{"compound": "zircon-type HfSiO4", "system": "F-N pair (FO–NO), charge +1, spin 1/2, about Cs symmetry, nucleus: F with 1 Si at 1.66 Å and 2 Hf at 2.31 to 2.61 Å, part of the defect, 2.58 Å from the atom with the most spin", "method": "HSE06", "remark": "in a test radical the isotropic part was over 25% off the all-electron value", "a_iso(¹⁹F) [MHz]": -14.7, "axial component b of the fluorine-19 hyperfine interaction (A∥ = a_iso + 2b) [MHz]": 2.12}
{"compound": "4H-SiC", "system": "Mg-F pair (Mg_Si–F_i), 4H polytype, charge +1, spin 1, on the quasi-cubic site of Si, about Cs symmetry, nucleus: F with 1 C at 1.45 Å and 1 Mg at 1.78 Å, part of the defect, 2.53 Å from the atom with the most spin", "method": "PBEsol on HSE06 geometries", "remark": "in a test radical the isotropic part was over 25% off the all-electron value", "a_iso(¹⁹F) [MHz]": 19.3, "axial component b of the fluorine-19 hyperfine interaction (A∥ = a_iso + 2b) [MHz]": 21.7}